Simulation summary

The band of the symmetric N-H stretch of weakly hydrogen-bonded NH2 bonded to Si (2 modes per cell) at the reacting site after the step N-H* + HfCl4 → N-HfCl3* + HCl on α-cristobalite SiO₂(101) surface with 4.9 NH₂/nm² (cell area 1.6 nm²) was studied in r2SCAN+rVV10 (remark: one of several forms of this termination; the product may have lower forms), where its mean length of the stretching bonds equals 1.015 Å, its Cartesian force constant between the bond's two atoms (along the bond) equals 41.0 eV/Å² and its hydrogen-bond length from H to N equals 2.53 Å.